{"formula": "ZnGePAs", "sg": "Cc, monoclinic", "xc": "DFT-PBEsol", "mean atomic volume [Å3/atom]": 21.0}